Simulation summary

Within r²SCAN+rVV10, oxygen-deficient Ga-doped rutile TiO2 (2 Ti-site Ga and 1 O vacancy in 8 f.u.) (film orientation: (101), in-plane lattice: clamped to RuO2, space group: P1, configuration: lowest in energy found, axes: ideal rutile cell) (remark: this method missed its lab check; for one orientation of the dopants; r2SCAN+rVV10 missed a lab check of how strain shifts anatase's soft mode; undoped rutile TiO2 comes out much too soft) is found to have a soft-mode frequency along a of 69 cm-1, a soft-mode frequency along b of 69 cm-1, a soft-mode frequency along c of 141 cm-1, a soft-mode share of the ionic permittivity along a of 0.13, a soft-mode share of the ionic permittivity along b of 0.14 and a soft-mode share of the ionic permittivity along c of 0.24.
anatase TiO2 with 4 La for Ti and 2 O vacancies in 8 formula units (lowest arrangement found, stress-free, space group P21/c, the ideal anatase cell's axes a ≤ b) was studied in DFT (LDA) (remark: the same calculation in r2SCAN+rVV10 missed its lab check; the anatase cell is probably only metastable; the anatase cell is partly reconstructed), where its soft-mode frequency along a equals 191 cm-1, its soft-mode frequency along b equals 50 cm-1, its soft-mode frequency along c equals 228 cm-1, its soft-mode share of the ionic permittivity along a equals 0.19, its soft-mode share of the ionic permittivity along b equals 0.17 and its soft-mode share of the ionic permittivity along c equals 0.22.
Within DFT (PBEsol), Ba-doped SrTiO3 perovskite (3 Ba replacing Sr per 4 f.u.) (lowest arrangement found, (110) film at +2% biaxial strain, space group Pm, pseudocubic axes a ≤ b) (remark: the same calculation in r2SCAN+rVV10 missed its lab check; for one orientation of the dopants; the cell is polar, so this may be a frozen ferroelectric's response; r2SCAN+rVV10 missed a lab check of how strain shifts anatase's soft mode; omits the quantum motion that keeps real SrTiO3 non-polar) is found to have a soft-mode frequency along a of 160 cm-1, a soft-mode frequency along b of 160 cm-1, a soft-mode frequency along c of 153 cm-1, a soft-mode share of the ionic permittivity along a of 0.12, a soft-mode share of the ionic permittivity along b of 0.12 and a soft-mode share of the ionic permittivity along c of 0.20.
Within DFT (PBEsol), a rutile-type TiO2–SiO2 superlattice with (100) interfaces (m = 3 and n = 3 cation layers, stress σ = 0, SG P2/m, parent rutile basis) (remark: the same calculation in r2SCAN+rVV10 missed its lab check; undoped rutile TiO2 comes out much too soft) is found to have a soft-mode frequency along a of 317 cm-1, a soft-mode frequency along b of 212 cm-1, a soft-mode frequency along c of 110 cm-1, a soft-mode share of the ionic permittivity along a of 0.63, a soft-mode share of the ionic permittivity along b of 0.30 and a soft-mode share of the ionic permittivity along c of 0.36.
Within DFT (PBEsol), TiO2 (anatase, 8 f.u.) with Ti partially replaced by 1 In and 1 V (lowest arrangement found, stress-free, space group Cmm2, the ideal anatase cell's axes a ≤ b) (remark: the same calculation in r2SCAN+rVV10 missed its lab check; the cell is polar, so this may be a frozen ferroelectric's response) is found to have a soft-mode frequency along a of 62 cm-1, a soft-mode frequency along b of 234 cm-1, a soft-mode frequency along c of 336 cm-1, a soft-mode share of the ionic permittivity along a of 0.66, a soft-mode share of the ionic permittivity along b of 0.63 and a soft-mode share of the ionic permittivity along c of 0.26.
Within DFT (LDA), the 4-formula-unit perovskite SrTiO3 cell containing 1 Ga and 1 Ta in place of Ti atoms (lowest-energy configuration found, zero stress, space group P4/m, pseudocubic axes with a ≤ b ≤ c) (remark: the same calculation in r2SCAN+rVV10 missed its lab check; functionals disagree on whether it's polar; omits the quantum motion that keeps real SrTiO3 non-polar) is found to have a soft-mode frequency along a of 121 cm-1, a soft-mode frequency along b of 121 cm-1, a soft-mode frequency along c of 44 cm-1, a soft-mode share of the ionic permittivity along a of 0.32, a soft-mode share of the ionic permittivity along b of 0.32 and a soft-mode share of the ionic permittivity along c of 0.96.
anatase TiO2 with 1 Ga for Ti and 1 V for Ti in 8 formula units (lowest arrangement found, stress-free, space group P-42m, the ideal anatase cell's axes a ≤ b) was studied in r²SCAN+rVV10 (remark: this method missed its lab check), where its soft-mode frequency along a equals 117 cm-1, its soft-mode frequency along b equals 117 cm-1, its soft-mode frequency along c equals 317 cm-1, its soft-mode share of the ionic permittivity along a equals 0.21, its soft-mode share of the ionic permittivity along b equals 0.21 and its soft-mode share of the ionic permittivity along c equals 0.27.
a superlattice of alternating (110) layers of perovskite SrTiO3 and BaZrO3 (3 and 1 cation planes in turn, stress-free, space group Pmc21, pseudocubic axes a ≤ b) was studied in DFT (LDA) (remark: the same calculation in r2SCAN+rVV10 missed its lab check; the cell is polar, so this may be a frozen ferroelectric's response; its symmetry isn't settled; omits the quantum motion that keeps real SrTiO3 non-polar), where its soft-mode frequency along a equals 42 cm-1, its soft-mode frequency along b equals 42 cm-1, its soft-mode frequency along c equals 149 cm-1, its soft-mode share of the ionic permittivity along a equals 0.35, its soft-mode share of the ionic permittivity along b equals 0.35 and its soft-mode share of the ionic permittivity along c equals 0.28.
rutile TiO2 with 1 La for Ti and 1 F for O in 16 formula units (lowest arrangement found, stress-free, space group Cm, the ideal rutile cell's axes a ≤ b) was studied in DFT (LDA) (remark: the same calculation in r2SCAN+rVV10 missed its lab check; the rutile cell is partly reconstructed; the rutile cell can't hold a distortion that may lower it; the cell is polar, so this may be a frozen ferroelectric's response; undoped rutile TiO2 comes out much too soft), where its soft-mode frequency along a equals 65 cm-1, its soft-mode frequency along b equals 65 cm-1, its soft-mode frequency along c equals 67 cm-1, its soft-mode share of the ionic permittivity along a equals 0.19, its soft-mode share of the ionic permittivity along b equals 0.16 and its soft-mode share of the ionic permittivity along c equals 0.36.
anatase TiO2 ((100) film at +2% biaxial strain, space group Imma, the ideal anatase cell's axes) was studied in DFT (PBEsol) (remark: the same calculation in r2SCAN+rVV10 missed its lab check; r2SCAN+rVV10 missed a lab check of how strain shifts anatase's soft mode), where its soft-mode frequency along a equals 261 cm-1, its soft-mode frequency along b equals 172 cm-1, its soft-mode frequency along c equals 312 cm-1, its soft-mode share of the ionic permittivity along a equals 0.74, its soft-mode share of the ionic permittivity along b equals 0.93 and its soft-mode share of the ionic permittivity along c equals 0.99.
Within DFT (LDA), rutile-structured TiO2 with Ti-site co-substitution of 1 Mg and 2 Sb per 8-f.u. supercell (lowest-energy atomic arrangement found, Imm2 after optimization at zero stress, referred to ideal rutile axes a ≤ b) (remark: the same calculation in r2SCAN+rVV10 missed its lab check; the cell is polar, so this may be a frozen ferroelectric's response; undoped rutile TiO2 comes out much too soft) is found to have a soft-mode frequency along a of 54 cm-1, a soft-mode frequency along b of 54 cm-1, a soft-mode frequency along c of 163 cm-1, a soft-mode share of the ionic permittivity along a of 0.58, a soft-mode share of the ionic permittivity along b of 0.58 and a soft-mode share of the ionic permittivity along c of 0.13.
Within r²SCAN+rVV10, the perovskite polymorph of BaTiO3 (epitaxial (001) film, in-plane biaxial strain of +1%, orthorhombic Amm2, pseudocubic a ≤ b) (remark: this method missed its lab check; the cell is polar, so this may be a frozen ferroelectric's response; r2SCAN+rVV10 missed a lab check of how strain shifts anatase's soft mode) is found to have a soft-mode frequency along a of 170 cm-1, a soft-mode frequency along b of 170 cm-1, a soft-mode frequency along c of 42 cm-1, a soft-mode share of the ionic permittivity along a of 0.17, a soft-mode share of the ionic permittivity along b of 0.17 and a soft-mode share of the ionic permittivity along c of 1.
Within DFT (PBEsol), rutile-structured TiO2 ((110) film strained 50% of the way to the lattice of WO2, space group Imma, the ideal rutile cell's axes a ≤ b) (remark: the same calculation in r2SCAN+rVV10 missed its lab check; r2SCAN+rVV10 missed a lab check of how strain shifts anatase's soft mode; undoped rutile TiO2 comes out much too soft) is found to have a soft-mode frequency along a of 122 cm-1, a soft-mode frequency along b of 122 cm-1, a soft-mode frequency along c of 112 cm-1, a soft-mode share of the ionic permittivity along a of 0.15, a soft-mode share of the ionic permittivity along b of 0.15 and a soft-mode share of the ionic permittivity along c of 0.23.
Ruddlesden-Popper Sr4Ti3O10 with 1 Sn for Ti in 2 formula units (stress-free, space group C2/m, the ideal Ruddlesden-Popper cell's axes a ≤ b) was studied in DFT (PBEsol) (remark: the same calculation in r2SCAN+rVV10 missed its lab check), where its soft-mode frequency along a equals 78 cm-1, its soft-mode frequency along b equals 79 cm-1, its soft-mode frequency along c equals 133 cm-1, its soft-mode share of the ionic permittivity along a equals 0.19, its soft-mode share of the ionic permittivity along b equals 0.17 and its soft-mode share of the ionic permittivity along c equals 0.29.
perovskite CaZrO3 (stress-free, space group Pnma, pseudocubic axes a ≤ b ≤ c) was studied in DFT (LDA) (remark: the same calculation in r2SCAN+rVV10 missed its lab check), where its soft-mode frequency along a equals 89 cm-1, its soft-mode frequency along b equals 180 cm-1, its soft-mode frequency along c equals 180 cm-1, its soft-mode share of the ionic permittivity along a equals 0.61, its soft-mode share of the ionic permittivity along b equals 0.17 and its soft-mode share of the ionic permittivity along c equals 0.17.
TiO2 in the anatase structure with 1 interstitial Be accompanying 1 Be-for-Ti substitution per 16 formula units (lowest-energy config. found, stress σ = 0, s.g. P1, ideal anatase axes a ≤ b) was studied in DFT (PBEsol) (remark: the same calculation in r2SCAN+rVV10 missed its lab check; the cell is polar, so this may be a frozen ferroelectric's response), where its soft-mode frequency along a equals 244 cm-1, its soft-mode frequency along b equals 228 cm-1, its soft-mode frequency along c equals 326 cm-1, its soft-mode share of the ionic permittivity along a equals 0.11, its soft-mode share of the ionic permittivity along b equals 0.23 and its soft-mode share of the ionic permittivity along c equals 0.14.
TiO2 in the rutile structure with Sr on 1 of the Ti sites and H on 2 of the interstitial sites in 16 formula units (stress-free P1 cell, most stable atomic arrangement found, axes from the ideal rutile unit cell (a ≤ b)) was studied in r²SCAN+rVV10 (remark: this method missed its lab check; the rutile cell can't hold a distortion that may lower it; undoped rutile TiO2 comes out much too soft), where its soft-mode frequency along a equals 73 cm-1, its soft-mode frequency along b equals 112 cm-1, its soft-mode frequency along c equals 79 cm-1, its soft-mode share of the ionic permittivity along a equals 0.16, its soft-mode share of the ionic permittivity along b equals 0.08 and its soft-mode share of the ionic permittivity along c equals 0.18.
rutile-structured TiO2 ((100) film strained 25% of the way to the lattice of MoO2, space group C2, the ideal rutile cell's axes) was studied in DFT (PBEsol) (remark: the same calculation in r2SCAN+rVV10 missed its lab check; its symmetry isn't settled; r2SCAN+rVV10 missed a lab check of how strain shifts anatase's soft mode; undoped rutile TiO2 comes out much too soft), where its soft-mode frequency along a equals 118 cm-1, its soft-mode frequency along b equals 108 cm-1, its soft-mode frequency along c equals 104 cm-1, its soft-mode share of the ionic permittivity along a equals 0.93, its soft-mode share of the ionic permittivity along b equals 0.80 and its soft-mode share of the ionic permittivity along c equals 1.
oxygen-deficient La-doped rutile TiO2 (2 Ti-site La and 1 O vacancy in 8 f.u.) (lowest-energy configuration found, (110) film under 0% biaxial strain, space group P1, ideal rutile axes with a ≤ b) was studied in DFT (PBEsol) (remark: the same calculation in r2SCAN+rVV10 missed its lab check; the rutile cell is partly reconstructed; for one orientation of the dopants; r2SCAN+rVV10 missed a lab check of how strain shifts anatase's soft mode; undoped rutile TiO2 comes out much too soft), where its soft-mode frequency along a equals 180 cm-1, its soft-mode frequency along b equals 226 cm-1, its soft-mode frequency along c equals 119 cm-1, its soft-mode share of the ionic permittivity along a equals 0.12, its soft-mode share of the ionic permittivity along b equals 0.12 and its soft-mode share of the ionic permittivity along c equals 0.11.
Within DFT (PBEsol), the perovskite polymorph of CaTiO3 ((110) film at +2% biaxial strain, space group Pna21, pseudocubic axes a ≤ b) (remark: the same calculation in r2SCAN+rVV10 missed its lab check; the cell is polar, so this may be a frozen ferroelectric's response; r2SCAN+rVV10 missed a lab check of how strain shifts anatase's soft mode) is found to have a soft-mode frequency along a of 98 cm-1, a soft-mode frequency along b of 98 cm-1, a soft-mode frequency along c of 95 cm-1, a soft-mode share of the ionic permittivity along a of 0.47, a soft-mode share of the ionic permittivity along b of 0.47 and a soft-mode share of the ionic permittivity along c of 0.11.
anatase TiO2 with 1 Ti replaced by Si in a supercell of 8 formula units (P-42m phase under 0% (101) epitaxial strain, crystallographic axes of ideal anatase) was studied in r²SCAN+rVV10 (remark: this method missed its lab check; r2SCAN+rVV10 missed a lab check of how strain shifts anatase's soft mode), where its soft-mode frequency along a equals 273 cm-1, its soft-mode frequency along b equals 273 cm-1, its soft-mode frequency along c equals 240 cm-1, its soft-mode share of the ionic permittivity along a equals 0.32, its soft-mode share of the ionic permittivity along b equals 0.33 and its soft-mode share of the ionic permittivity along c equals 0.11.
Within r²SCAN+rVV10, La/Al co-doped SrTiO3 perovskite (1 La replacing Sr and 1 Al replacing Ti per 4 f.u.) (lowest arrangement found, (111) film at +2% biaxial strain, space group P1, pseudocubic axes a ≤ b ≤ c) (remark: this method missed its lab check; functionals disagree on how polar it is; for one orientation of the dopants; the cell is polar, so this may be a frozen ferroelectric's response; r2SCAN+rVV10 missed a lab check of how strain shifts anatase's soft mode; omits the quantum motion that keeps real SrTiO3 non-polar) is found to have a soft-mode frequency along a of 68 cm-1, a soft-mode frequency along b of 68 cm-1, a soft-mode frequency along c of 128 cm-1, a soft-mode share of the ionic permittivity along a of 0.19, a soft-mode share of the ionic permittivity along b of 0.12 and a soft-mode share of the ionic permittivity along c of 0.40.
Sn-doped SrTiO3 perovskite (4 Sn replacing Ti per 8 f.u.) (single stress-free SQS cell, P1, axes a_pc ≤ b_pc ≤ c_pc) was studied in DFT (LDA) (remark: the same calculation in r2SCAN+rVV10 missed its lab check; the cell is polar, so this may be a frozen ferroelectric's response; omits the quantum motion that keeps real SrTiO3 non-polar), where its soft-mode frequency along a equals 65 cm-1, its soft-mode frequency along b equals 214 cm-1, its soft-mode frequency along c equals 218 cm-1, its soft-mode share of the ionic permittivity along a equals 0.15, its soft-mode share of the ionic permittivity along b equals 0.18 and its soft-mode share of the ionic permittivity along c equals 0.24.
a rutile TiO2 supercell (8 formula units) with 1 Mg substituting for Ti and 2 F for O (zero-stress geometry in C2/m, lowest-energy atomic arrangement found, directions of the perfect rutile cell, taking a ≤ b) was studied in DFT (LDA) (remark: the same calculation in r2SCAN+rVV10 missed its lab check; undoped rutile TiO2 comes out much too soft), where its soft-mode frequency along a equals 82 cm-1, its soft-mode frequency along b equals 82 cm-1, its soft-mode frequency along c equals 137 cm-1, its soft-mode share of the ionic permittivity along a equals 0.49, its soft-mode share of the ionic permittivity along b equals 0.49 and its soft-mode share of the ionic permittivity along c equals 0.25.